First-principles data

gas-phase reaction SiH4 + H2S → SiH3(SH) + H2 / CCSD(T)//PBE0-D3(BJ) (remark: not checked against measurements) / enthalpy change of the reaction at 298 K: -35.5 kJ/mol
SiH2Cl2 + CH3 → SiHCl2 + CH4 (abstraction, gas phase) / ωB97M-V//ωB97X-D3(BJ) / ΔH of reaction at 298 K: -52.9 kJ/mol / ΔG_r at 1 bar and 100 °C: -53.0 kJ/mol / ΔG_r at 1 bar and 200 °C: -52.7 kJ/mol / ΔG_r at 1 bar and 300 °C: -52.2 kJ/mol / ΔG_r at 1 bar and 400 °C: -51.5 kJ/mol
gas-phase reaction ZrCl3(OMe) → ZrHCl3 + HCHO / ωB97M(2)//PBE0-D3(BJ) (remark: not checked against measurements) / enthalpy change of the reaction at 298 K: 294.4 kJ/mol
gas-phase insertion reaction of SiF2 with In(CH3)3 giving In(SiF2CH3)(CH3)2 / CCSD(T)//ωB97X-D3(BJ) / ΔH of reaction at 298 K: -174.6 kJ/mol
gas-phase protolysis Pt(MeCp)(CH3)3 + HCl → Pt(MeCp)(CH3)2Cl + CH4 / ωB97M-V//ωB97X-D3(BJ) (remark: this method missed its lab check on transition metals' reaction enthalpies) / ΔH of reaction at 298 K: -74.5 kJ/mol / ΔG_r at 1 bar and 100 °C: -69.8 kJ/mol / ΔG_r at 1 bar and 200 °C: -68.8 kJ/mol / ΔG_r at 1 bar and 300 °C: -67.6 kJ/mol / ΔG_r at 1 bar and 400 °C: -66.4 kJ/mol
gas-phase reaction AlH2(MeCp) → AlH + cyclo[C(CH3)CHCH2CHCH] / optB88-vdW//PBE0-D3(BJ) (remark: not checked against measurements) / molar reaction enthalpy at 298 K: 189.2 kJ/mol
gas-phase reaction GaCl2(NHEt) → GaCl2(NH2) + C2H4 / r2SCAN-D4//PBE0-D3(BJ) (remark: not checked against measurements) / enthalpy change of the reaction at 298 K: 72.8 kJ/mol
gas-phase reaction WO2Cl2 → WO2Cl + Cl / r2SCAN-D4//PBE0-D3(BJ) / molar reaction enthalpy at 298 K: 457.0 kJ/mol
gas-phase reaction SiMe2(NMe2)2 + H2O → SiMe(NMe2)2(OH) + CH4 / ωB97M(2)//PBE0-D3(BJ) / enthalpy change of the reaction at 298 K: -115.9 kJ/mol
gas-phase reaction SiH2Me2 + HF → SiHMe2F + H2 / r2SCAN-D4//PBE0-D3(BJ) / enthalpy change of the reaction at 298 K: -139.5 kJ/mol
the gas-phase ligand exchange BBr3 + AlH(CH3)2 → BHBr2 + Al(CH3)2Br / PBE0-D3(BJ)//ωB97X-D3(BJ) (remark: not checked against measurements) / ΔH of reaction at 298 K: -107.6 kJ/mol
the gas-phase ligand exchange Ni(CH2CHCH2)2 + AlCl3 → Ni(CH2CHCH2)Cl + Al(CH2CHCH2)Cl2 / CCSD(T)//ωB97X-D3(BJ) (remark: not checked against measurements; a large T1 diagnostic) / ΔH of reaction at 298 K: 118.9 kJ/mol
the gas-phase ligand exchange RhCl(CO)2 + Al(CH3)3 → Rh(CH3)(CO)2 + Al(CH3)2Cl / CCSD(T)//ωB97X-D3(BJ) (remark: not checked against measurements) / ΔH of reaction at 298 K: -34.7 kJ/mol
the gas-phase abstraction Ru(C2H5)Cp(CO)2 + Cl → Ru(C2H4)Cp(CO)2 + HCl / PBE0-D3(BJ)//ωB97X-D3(BJ) (remark: the same calculation in ωB97M-V missed its lab check on transition metals' reaction enthalpies) / ΔH of reaction at 298 K: -55.3 kJ/mol
gas-phase reaction Ge(NEtMe)2 → GeH(NEtMe) + MeN=CHMe / PBE0-D3(BJ) (remark: not checked against measurements) / enthalpy change of the reaction at 298 K: 127.8 kJ/mol / ΔS(298 K, 1 bar) for the reaction: 189 J/(mol K)
SiH2I2 + CH3 → SiHI2 + CH4 (abstraction, gas phase) / PW6B95-D3(BJ)//ωB97X-D3(BJ) / ΔH of reaction at 298 K: -85.1 kJ/mol
gas-phase reaction CH2CHCHO → CH2CH + HCO / ωB97M-V//PBE0-D3(BJ) (remark: not checked against measurements) / molar reaction enthalpy at 298 K: 403.6 kJ/mol
gas-phase reaction AlH2(NMe2) → AlH3 + MeN=CH2 / r2SCAN-D4//PBE0-D3(BJ) (remark: not checked against measurements) / enthalpy change of the reaction at 298 K: 198.3 kJ/mol
gas-phase reaction SiF(CH3)3 → C2H6 + SiFCH3 / ωB97M(2)//PBE0-D3(BJ) (remark: not checked against measurements) / molar reaction enthalpy at 298 K: 249.7 kJ/mol
the gas-phase reaction BCl2(StBu) → BCl2(SH) + Me2C=CH2 / PBE0-D3(BJ) (remark: not checked against measurements) / enthalpy change of the reaction at 298 K: 85.0 kJ/mol / ΔS(298 K, 1 bar) for the reaction: 185 J/(mol K)
the gas-phase reaction TiHBr3 → TiBr2 + HBr / ωB97M-V//PBE0-D3(BJ) (remark: not checked against measurements; unsure, as CCSD(T) disagrees) / enthalpy change of the reaction at 298 K: 184.0 kJ/mol / Gibbs free energy change of the reaction at 298 K and 1 bar: 138 kJ/mol / Gibbs free energy change of the reaction at 500 K and 1 bar: 107 kJ/mol / Gibbs free energy change of the reaction at 700 K and 1 bar: 77 kJ/mol
gas-phase reaction Cu(hfac)(vtms) → Cu(vtms) + hfac, hfac: hexafluoroacetylacetonate, vtms: vinyltrimethylsilane, SiC5H12 / ωB97M-V//PBE0-D3(BJ) (remark: not checked against measurements) / molar reaction enthalpy at 298 K: 499.0 kJ/mol
gas-phase reaction TeH(tBu) → Te + isobutane / ωB97M(2)//PBE0-D3(BJ) (remark: not checked against measurements; spin-orbit coupling is treated only roughly) / enthalpy change of the reaction at 298 K: 78.0 kJ/mol
gas-phase ligand exchange via proton transfer WCl6 + HN(CH3)2 → W(N(CH3)2)Cl5 + HCl / r2SCAN-D4//ωB97X-D3(BJ) (remark: the same calculation in ωB97M-V missed its lab check on transition metals' reaction enthalpies) / ΔH of reaction at 298 K: -31.5 kJ/mol
ligand redistribution PtF6(g) + Al(CH3)3(g) → Pt(CH3)F5(g) + Al(CH3)2F(g) / r2SCAN-D4//ωB97X-D3(BJ) (remark: not checked against measurements; a species has a lower, rearranged form; strong spin-orbit coupling is left out; a species is a high-lying triplet, not what would really form) / ΔH of reaction at 298 K: -273.4 kJ/mol
the gas-phase reaction cyclo[CH(CH2CH3)CH2CH2CH2CH2CH2] → cyclo[C(CH2CH3)CH2CH2CH2CH2CH] + H2 / ωB97M-V//PBE0-D3(BJ) (remark: not checked against measurements) / molar reaction enthalpy at 298 K: 116.8 kJ/mol
gas-phase ligand exchange Ru(C2H5)Cp(CO)2 + SiH2Cl2 → RuCpCl(CO)2 + SiH2ClCH2CH3 / ωB97M-V//ωB97X-D3(BJ) (remark: not checked against measurements) / ΔH of reaction at 298 K: -10.5 kJ/mol / ΔG_r at 1 bar and 100 °C: -16.4 kJ/mol / ΔG_r at 1 bar and 200 °C: -17.8 kJ/mol / ΔG_r at 1 bar and 300 °C: -19.1 kJ/mol / ΔG_r at 1 bar and 400 °C: -20.5 kJ/mol
gas-phase reaction HfCpCl3 + Si(NH2)4 → Hf(NHSi(NH2)3)Cl3 + CpH, second reactant: a molecular model of an amino group; surface modeled: silicon nitride / r2SCAN-D4//ωB97X-D3(BJ) (remark: not checked against measurements; the pair has a much lower bound form, so the molecule may stay on the site instead; the new group bends back onto the metal, which a surface may not allow) / ΔH of reaction at 298 K: 11.8 kJ/mol
gas-phase reaction C2H2 → CHC + H / PBE0-D3(BJ) / molar reaction enthalpy at 298 K: 551.6 kJ/mol / reaction entropy change, ΔS_r, at 298 K and 1 bar: 125 J/(mol K)
gas-phase reaction SiI3OH → SiI2OH + I / r2SCAN+rVV10//PBE0-D3(BJ) (remark: not checked against measurements) / molar reaction enthalpy at 298 K: 274.4 kJ/mol
PtCl2(CO) + HI → PtHCl2I(CO) (gas phase, oxidative addition) / ωB97M-V//ωB97X-D3(BJ) (remark: this method missed its lab check on transition metals' reaction enthalpies; a species has a lower, rearranged form) / ΔH of reaction at 298 K: -33.7 kJ/mol / ΔG_r at 1 bar and 100 °C: 19.1 kJ/mol / ΔG_r at 1 bar and 200 °C: 33.4 kJ/mol / ΔG_r at 1 bar and 300 °C: 47.5 kJ/mol / ΔG_r at 1 bar and 400 °C: 61.5 kJ/mol
gas-phase reaction Mo(CO)5 + Si(OH)2(OSiH3)2 → MoH(OSi(OH)(OSiH3)2)(CO)5, second reactant: a molecular model of a geminal silanol; surface modeled: silica / r2SCAN-D4//ωB97X-D3(BJ) (remark: not checked against measurements) / ΔH of reaction at 298 K: -13.2 kJ/mol